| Formula | Space group | Method | Remark | Energy of mixing from ScZn2 and AgZn2 in the P63/mmc structure [meV/atom] |
|---|---|---|---|---|
| ScAgZn4 | P6_3mc | DFT-PBEsol | doubtful | -16.35 |